Computed values

1. delafossite CuInO2: DFT-HSE06 theoretical lowest direct bandgap 2.64 eV, theoretical Eg^SOC 1.68 eV
2. Ti2WAl in Fm-3m, no. 225: DFT-r2SCAN net magnetization 0.00 Bohr magnetons per atom